LuHf2B6 (R-3m, #166) by PBE (remark: doubtful: it includes the strain energy of another functional's geometry) -> ΔH_mix relative to LuB2 (P6/mmm) and HfB2 (P6/mmm) -14.61 meV atom⁻¹